Simulation summary

[DFT-PBE] HfZrGa in Ima2 (remark: doubtful: it includes the strain energy of another functional's geometry): Zr2Ga–Hf2Ga mixing energy (I4/mcm endmembers as reference) = 1.136 meV atom⁻¹